Computed values

SevenNet-l3i5 (machine-learned potential) predicts that Cu1 F2 K1 (R-3m) has a ΔHf of -2.0 eV per atom.
r²SCAN gives TiAlAg2 (Cmcm) a ΔHf of 0.0 eV per atom.
r2SCAN+SOC predicts that Ag2 Mg3 Rh1 (P4/mmm) has a ΔHf of -0.3 eV per atom.
HSE06 predicts that Au3 Zn1 (I4/mmm) has a ΔHf of -0.1 eV per atom.
r²SCAN predicts that Ba1 Fe2 N6 Sr1 (Fm-3m) (remark: doubtful) has a ΔHf of 0.2 eV per atom.
WC predicts that Ti2AlC (R-3m) has a ΔHf of -0.7 eV per atom.
r²SCAN predicts that La1 S1 Te3 Tl2 Y1 (Pm) has a ΔHf of -1.4 eV per atom.
AM05 gives Al1 Ga2 N4 Y1 (Pm) (remark: doubtful: it includes the strain energy of another functional's geometry) a ΔHf of -1.0 eV per atom.